{"compound": "HfTa2Si6", "space_group": "C222", "system": "neutral N interstitial, cell size N_atoms = 36", "method": "PBEsol", "density of electronic states g(E) within roughly 0.4 eV on either side of the Fermi level [states/eV per atom]": 0.277}
{"compound": "CaCuP", "space_group": "P6_3/mmc", "system": "Cu-site Pd, 1-in-8 replacement", "method": "r²SCAN+SOC", "remark": "doubtful: the average over energy may be far from the value at the Fermi level itself, and can even change the other way", "density of electronic states g(E) within roughly 0.4 eV on either side of the Fermi level [states/eV per atom]": 0.117}
{"compound": "TaMo3S8", "space_group": "Pmm2", "method": "PBE+D3(BJ)", "density of electronic states g(E) within roughly 0.4 eV on either side of the Fermi level [states/eV per atom]": 0.228}
{"compound": "TaNbCN", "space_group": "Pmm2", "method": "r²SCAN+SOC", "density of electronic states g(E) within roughly 0.4 eV on either side of the Fermi level [states/eV per atom]": 0.499}